Simulation summary

We ran DFT (r2SCAN) on CuNi6O12 in C2/m and found that its density is 5.31 g/cm³, its energy above competing phases is 49 meV/atom, its cohesive energy is 4.36 eV/atom and its states at Fermi level is 0.35 per eV per atom.

We ran DFT (r2SCAN) on AgCuZn₂Au₂Si₂Te₈ in P2 and found that its density is 6.42 g/cm³, its energy above competing phases is 38 meV/atom and its cohesive energy is 2.95 eV/atom.

We ran rev-vdW-DF2 on ZrMo₆O₂₀ in P1̄ and found that its density is 4.22 g/cm³.

Experimentally, ZnB2O4 (phase not stated) has a density of 4.2 g/cm³ (single crystal). We ran DFT (r2SCAN) on zinc metaborate in I4̄ and found that its density is 4.32 g/cm³, its energy above competing phases is 38 meV/atom and its cohesive energy is 5.92 eV/atom.

When Ge3SiTe6 in R-3 is calculated with r2SCAN+rVV10, the density is 4.99 g/cm³, the energy above competing phases is -1 meV/atom and the cohesive energy is 3.27 eV/atom.

When Zn4In2As3I5 in Pmm2 is calculated with DFT (r2SCAN), the density is 5.07 g/cm³, the energy above competing phases is 29 meV/atom and the cohesive energy is 2.33 eV/atom.

When Na₃AgCu₄O₈ in C2/m is calculated with r2SCAN+U, the density is 5.04 g/cm³ and the energy above competing phases is 22 meV/atom.

We ran DFT (r2SCAN) on RuGaAl in P4/mmm and found that its density is 7.94 g/cm³, its energy above competing phases is 60 meV/atom, its cohesive energy is 4.80 eV/atom and its states at Fermi level is 0.17 per eV per atom.

We ran DFT (r2SCAN) on CuZnSe₂ in R3m and found that its density is 5.57 g/cm³, its energy above competing phases is 24 meV/atom, its cohesive energy is 3.11 eV/atom and its states at Fermi level is 0.50 per eV per atom.

We ran DFT (PBEsol) on MgSi₇C₇ in P3m1 and found that its density is 3.06 g/cm³ and its energy above competing phases is 75 meV/atom.

When MoGaGe₂ in P4₂/mnm is calculated with DFT (r2SCAN), the density is 6.85 g/cm³, the energy above competing phases is 119 meV/atom, the cohesive energy is 4.07 eV/atom and the states at Fermi level is 0.09 per eV per atom.

We ran DFT (r2SCAN) on GeB₄O₈ in C2 and found that its density is 3.37 g/cm³, its energy above competing phases is 58 meV/atom and its cohesive energy is 6.27 eV/atom.